DFT results

crystal; space group; case; observed; theory; remark; result
PbSrInSbO6; #216; -; -; MACE-MPA-0 (machine-learned potential); without LO-TO splitting; highest zone-center phonon 748 cm-1
Cu3CdO4; #166; -; -; SevenNet-0 (machine-learned potential); -; formation energy -0.54 eV/atom
Re2SiGe; P21; -; -; PBEsol; -; volume 14.0 Å³/atom
Ga5AlN3As3; P3m1; +2.4% biaxial strain in the (0001) plane; -; r2SCAN; -; "lattice constant a 3.654 Å; lattice constant c 17.78 Å; density 5.186 g/cm³; mean distance to the nearest neighbour 2.109 Å; shortest distance from N to its first shell of neighbours 1.958 Å; longest distance from N to its first shell of neighbours 2.171 Å"
Ti4TaC5; #87; at a pressure of 10 GPa; -; GFN1-xTB (tight binding); -; volume 9.0 Å³/atom
NiIn2O4 spinel; -; FM ordering; -; PBEsol; -; volume 12.6 Å³/atom
Ga3PAs2; I-4m2; -; -; GW (G0W0@r2SCAN); -; computed smallest direct gap 1.971 eV
CdCl2; -; sheet; -; BLYP; -; ionization potential 7.93 eV
Cs2BaSrTe2F2; P4mm; at 1.5 GPa; -; HSE06; -; volume 31.5 Å³/atom
BaSrZr2O6; #160; -; -; HSE06+BSE; -; refractive index at 589 nm with excitons 2.203
Ru5Ir; Amm2; on the lattice of Fe5Ir; -; r2SCAN; -; density of states within about 0.2 eV of the Fermi level 0.503 states/eV per atom
HfTi3C2N2; Pmmm; +1% biaxial strain in the (001) plane; -; r2SCAN; -; "lattice constant a 3.130 Å; lattice constant b 4.386 Å; lattice constant c 6.179 Å; density 7.323 g/cm³; mean distance to the nearest neighbour 2.165 Å; shortest distance from C to its first shell of neighbours 2.161 Å"
33R-SiC; -; biaxially strained by -1.2% in the (10-10) plane; unstrained SiC (α, hexagonal, P63mc): hole mass 1 m_e; r2SCAN; -; "hole mass (harmonic mean over directions) 0.580 m_e; energy relative to the unstrained cell 5.547 meV/atom; mean in-plane stress, positive in tension -7.211 GPa"
Sr2OPo; P4/nmm; -; -; BEEF-vdW; -; electron effective mass 0.24 m_e
Mo5Mn3; #123; -; -; r2SCAN; doubtful; volume 14.9 Å³/atom
Ti2ZnN; #194; -; -; PBEsol; -; formation energy -1.14 eV/atom
Sn2ZnSSe2; #36; -; -; r2SCAN; -; formation energy -0.54 eV/atom
CClP; #107; -; -; MVS; -; computed band gap 4.02 eV
NbMo6Cr; #65; -; -; SevenNet-0 (machine-learned potential); -; bulk modulus 231 GPa
Ba4PtSI2; #10; -; -; HSE06; doubtful: it includes the strain energy of another functional's geometry; formation energy -1.61 eV/atom
CoPt3Ni4; #12; -; -; HSEsol; -; magnetic moment 0.82 μB/atom
NbMoAl6; #123; -4.5% strain along [001], no Poisson relaxation; -; optB88-vdW; -; "density of states within about 0.2 eV of the Fermi level 0.497 states/eV per atom; energy relative to the unstrained cell 26.22 meV/atom; uniaxial stress, positive in tension -12.64 GPa"
ordered Zr0.5Ti0.5O2; #109; at a pressure of 6 GPa; Zr0.5Ti0.5O2 (orthorhombic, Pbcn) at ambient pressure: density 5.15 g/cm³ (theoretical density from unit cell); PBEsol; -; "lattice constant a 6.611 Å; lattice constant c 6.163 Å; density 5.008 g/cm³; mean distance to the nearest neighbour 1.951 Å; shortest distance from Zr to its first shell of neighbours 2.039 Å; longest distance from Zr to its first shell of neighbours 2.085 Å"
Ti4IrNi3; #166; biaxially strained by -1.6% in the (0001) plane; -; LDA; -; density of states within about 0.2 eV of the Fermi level 1.232 states/eV per atom